## CrRhAsO6 (P-31c)
r²SCAN+U results
Cr 3d electron count per atom (filled states): 4.0
DOS-weighted average of E − E_F over occupied Cr 3d states: -2.85 eV
Rh 4d electron count per atom (filled states): 7.1
DOS-weighted average of E − E_F over occupied Rh 4d states: -2.92 eV
As 4s electron count per atom (filled states): 0.7
DOS-weighted average of E − E_F over occupied As 4s states: -10.42 eV

## HfRuAl (Cmcm)
r²SCAN results
compression modulus: 172 GPa

## LaCu6Ge2 (P4/mmm)
r²SCAN results
average atomic basin volume of lanthanum from Bader analysis: 21.5 Å3
average atomic basin volume of copper from Bader analysis: 12.9 Å3
average atomic basin volume of germanium from Bader analysis: 19.1 Å3

## Tl2NdTbSe4 (P2/m)
r²SCAN+rVV10 shifted to the HSE06 gap results
refractive index for 589 nm light polarised parallel to the b-axis: 2.97
refractive index n along [100] at λ = 589 nm: 2.98
refractive index n for 589 nm light polarised normal to (001): 3.05

## C7H7N3 (Pca2_1)
r²SCAN+rVV10 shifted to the HSE06 gap results
long-wavelength refractive index: 1.89
electronic dielectric constant: 3.59
589 nm refractive index: 2.00
static electronic birefringence: 0.525
birefringence (λ = 589 nm): 0.649
Abbe coefficient: 10

## Pt2Bi3Te (P-3m1)
r²SCAN+rVV10 results
ρλ along the worst axis: 22.4 ×10⁻¹⁶ Ω m²

## GaCrSbO6 (P4_2nm)
r²SCAN+U results
net magnetic moment μ: 0.0 Bohr magnetons per atom

## V6FeAl (Pm-3)
r²SCAN results
compression modulus: 170 GPa